Calculated properties

Crystal	Symmetry	Method	Shear modulus [GPa]	Young's modulus [GPa]
CaVO2	Fd-3m	DFT-r2SCAN	96	238
Ti2Cr2GaC3	P63/mmc	DFT-PBEsol	149	359